We ran r2SCAN+rVV10 on CaIn2P2 [R-3m] and found that its stiffness matrix element C11 is 125 GPa, its stiffness matrix element C12 is 30.1 GPa, its stiffness matrix element C13 is 33.4 GPa, its stiffness matrix element C33 is 116 GPa, its stiffness matrix element C44 is 34.5 GPa and its stiffness matrix element C14 is 11.9 GPa.

We ran HSE06 on Co3SnO8 [P63mc] and found that its largest sphere-integrated Co moment magnitude is 0.96 μ_B and its largest sphere-integrated O moment magnitude is 0.15 μ_B.

We ran r2SCAN+rVV10 on Gd(OH)2Br [P21/m] and found that its Gd 5d orbital occupancy per atom is 1.2, its occupied Gd 5d band center relative to the valence band maximum is -3.19 eV, its Gd 4f orbital occupancy per atom is 7.1, its occupied Gd 4f band center relative to the valence band maximum is -3.24 eV, its O 2p orbital occupancy per atom is 4.9 and its occupied O 2p band center relative to the valence band maximum is -3.37 eV.

When Ca2ZnSn2 [C2/m] is calculated with r2SCAN, the calculated E_g is 0.00 eV.

When NbCo4Rh [F-43m] is calculated with r2SCAN, the μ_0M_s is 1.14 T and the electron spin polarisation at ε_F is -50 %.

When LaYBiI2 [P3m1] is calculated with r2SCAN+rVV10, the DOS(E_F) (with SOC) is 0.35 per eV per atom.

We ran r2SCAN on Ba12CaAg6 [Im-3] and found that its calculated density is 4.33 g/cc.

We ran r2SCAN on In2GaSn3 [Cmmm] and found that its ⟨q_Bader⟩(In) is 0.14 e, its ⟨q_Bader⟩(Ga) is -0.07 e and its ⟨q_Bader⟩(Sn) is -0.07 e.

When La2Zn3In [Fmmm] is calculated with r2SCAN, the average volume per atom is 24.6 Å3/atom.

When SrMg2Sn2 [P21/m] is calculated with r2SCAN, the Mg–Sn nearest-neighbor distance is 2.75 Å and the Sr–Sn nearest-neighbor distance is 3.63 Å.

When C10H10ClNO [P21] is calculated with r2SCAN+rVV10, the bulk modulus B is 14 GPa.

We ran r2SCAN on HfNi5 [P6/mmm] and found that its real part of the relative permittivity at 633 nm is -7.7 and its absorptive part ε_2 of the complex permittivity for 633 nm light is 23.

We ran r2SCAN on TiRhGa2 [Cmcm] and found that its Ti 3d orbital occupancy per atom is 2.8, its centre of gravity of the occupied Ti 3d states with respect to the Fermi energy is -1.59 eV, its Rh 4d orbital occupancy per atom is 8.4, its centre of gravity of the occupied Rh 4d states with respect to the Fermi energy is -2.86 eV, its Ga 4s orbital occupancy per atom is 1.0 and its centre of gravity of the occupied Ga 4s states with respect to the Fermi energy is -7.12 eV.

When NbNiSi2 [P4/nmm] is calculated with r2SCAN, the ρλ along the worst axis is 50.2 ×10⁻¹⁶ Ω m².

When WMoMn2P4 [P-6m2] is calculated with r2SCAN, the calculated band gap in the presence of spin-orbit coupling is 0.00 eV.

We ran r2SCAN on Sr2Al3Ge [Pmm2] and found that its N_4d(E_F) of Sr in states/(eV·Sr atom) is 0.41, its N_3p(E_F) of Al in states/(eV·Al atom) is 0.24, its N_4s(E_F) of Ge in states/(eV·Ge atom) is 0.020 and its N_4p(E_F) of Ge in states/(eV·Ge atom) is 0.14.